PBEsol gives TaMnPd6 in P4/mmm a density of electronic states g(E) within roughly 0.4 eV on either side of the Fermi level of 0.426 states/eV per atom, a spin polarisation in the vicinity of the Fermi level of 25.18 % and a maximum site-projected spin moment of 4.059 μ_B.
r2SCAN+D3(BJ) gives the point defect P_S (site 1 of 5) in trigonal W2V2S5Se3 in P3m1, #156 (doped with 6.67% phosphorus) a density of electronic states g(E) within roughly 0.4 eV on either side of the Fermi level of 0.216 states/eV per atom, a spin polarisation in the vicinity of the Fermi level of -16.98 %, a net spin magnetic moment per cell of 2.921 μ_B and a maximum site-projected spin moment of 0.994 μ_B.
PBEsol predicts that the point defect Al_Co in monoclinic Zr2CoNi in P21/m, #11 (doped with 25% aluminum) has a density of electronic states g(E) within roughly 0.4 eV on either side of the Fermi level of 0.816 states/eV per atom.
r2SCAN+rVV10 gives the point defect Sb_Ti in orthorhombic ZrTi2N4 in Cmcm, #63 (1 in every 12 substituted) a density of electronic states g(E) within roughly 0.4 eV on either side of the Fermi level of 0.066 states/eV per atom.
BEEF-vdW predicts that Ti4Ni2O in Fd-3m has a density of electronic states g(E) within roughly 0.4 eV on either side of the Fermi level of 1.105 states/eV per atom, a spin polarisation in the vicinity of the Fermi level of 6.72 % and a maximum site-projected spin moment of 0.290 μ_B.
HSE06 predicts that Bi substituting for Sn (site 4 of 6) in AuCuInSn3 in P3m1 (1 in 18) has a density of electronic states g(E) within roughly 0.4 eV on either side of the Fermi level of 0.334 states/eV per atom.
HSE06 predicts that the point defect P_Se (site 1 of 3) in rhombohedral La8Ge3Se5 in R-3m, #166 (1 in every 10 substituted) has a density of electronic states g(E) within roughly 0.4 eV on either side of the Fermi level of 0.214 states/eV per atom.
MGGAC gives the point defect Hf_Ta (next to 4 Ir and 4 Mo) in orthorhombic Ta4Mo3Ir in Pmmm, #47 (doped with 25% hafnium) (remark: doubtful: the average over energy may be far from the value at the Fermi level itself, and can even change the other way) a density of electronic states g(E) within roughly 0.4 eV on either side of the Fermi level of 0.599 states/eV per atom.
HSE06 predicts that the point defect Mg_Zn (site 2 of 2) in hexagonal Sr4Pd5Zn3 in P-6m2, #187 (1 in every 9 substituted) has a density of electronic states g(E) within roughly 0.4 eV on either side of the Fermi level of 0.316 states/eV per atom.
r2SCAN+SOC predicts that a neutral Ba vacancy in BaAgSi in Immm (24-atom cell) has a density of electronic states g(E) within roughly 0.4 eV on either side of the Fermi level of 0.552 states/eV per atom.
r2SCAN+D3(BJ)-ATM+SOC gives In4SbTe3 in I4/mmm a density of electronic states g(E) within roughly 0.4 eV on either side of the Fermi level of 0.340 states/eV per atom.
WC predicts that cubic Mn2FeAs in F-43m, #216 has a density of electronic states g(E) within roughly 0.4 eV on either side of the Fermi level of 0.755 states/eV per atom, a spin polarisation in the vicinity of the Fermi level of 76.52 % and a maximum site-projected spin moment of 2.547 μ_B.
PBEsol predicts that rhombohedral CsTcF6 in R-3m, #166 (remark: doubtful: the average over energy may be far from the value at the Fermi level itself, and can even change the other way) has a density of electronic states g(E) within roughly 0.4 eV on either side of the Fermi level of 1.043 states/eV per atom.
PBEsol gives cubic SrYPb6 in Fm-3m, #225 a density of electronic states g(E) within roughly 0.4 eV on either side of the Fermi level of 0.494 states/eV per atom, a G_VRH of 17.15 GPa, a Hill-averaged Young's modulus of 46.06 GPa, a highest Γ-point phonon frequency of the simulation cell of 137.0 1/cm, a Poisson's ratio from the Hill-averaged bulk and shear moduli of 0.343 and a polycrystalline longitudinal elastic wave velocity vl of 2.650 km/s.
HSE06 gives the point defect Ag_Zn (6-fold site) in rhombohedral Ca3PtZn8 in R-3m, #166 (1 in every 32 substituted) a density of electronic states g(E) within roughly 0.4 eV on either side of the Fermi level of 0.370 states/eV per atom.
r2SCAN+rVV10 predicts that trigonal La3FeAl3Si2 in P31m, #157 has a density of electronic states g(E) within roughly 0.4 eV on either side of the Fermi level of 0.520 states/eV per atom.
AM05 predicts that the point defect Mg_Ag^0 in trigonal Mg3Y3Ag2Zn in P31m, #157 (27-atom simulation cell) has a density of electronic states g(E) within roughly 0.4 eV on either side of the Fermi level of 0.788 states/eV per atom.
HSE06 gives MgZrRuRh in P4mm a density of electronic states g(E) within roughly 0.4 eV on either side of the Fermi level of 0.334 states/eV per atom.
PBEsol predicts that Sb substituting for S (next to 3 Nb) in a sheet of NiNb2S4Se2 (1 in 12) has a density of electronic states g(E) within roughly 0.4 eV on either side of the Fermi level of 0.288 states/eV per atom.
r2SCAN+D3(BJ) gives orthorhombic AgS2 in Fmmm, #69 a density of electronic states g(E) within roughly 0.4 eV on either side of the Fermi level of 0.152 states/eV per atom.
SG4 gives La2BiO2 in I4/mmm a density of electronic states g(E) within roughly 0.4 eV on either side of the Fermi level of 0.171 states/eV per atom.
HSE06 gives a neutral Co vacancy in CoCuAl2 in Fm-3m (32-atom cell) a density of electronic states g(E) within roughly 0.4 eV on either side of the Fermi level of 0.350 states/eV per atom.
MS-PBEl predicts that the point defect Zn_Ti^0 (next to 3 N) in trigonal Ti3ZnCN in P-3m1, #164 (48-atom simulation cell) has a density of electronic states g(E) within roughly 0.4 eV on either side of the Fermi level of 0.417 states/eV per atom.
PBEsol gives Sc4Mn4PbSi3 in I4mm a density of electronic states g(E) within roughly 0.4 eV on either side of the Fermi level of 0.778 states/eV per atom, a spin polarisation in the vicinity of the Fermi level of -14.50 %, a G_VRH of 57.45 GPa, a Hill-averaged Young's modulus of 147.6 GPa, a highest Γ-point phonon frequency of the simulation cell of 362.2 1/cm and a maximum site-projected spin moment of 2.095 μ_B.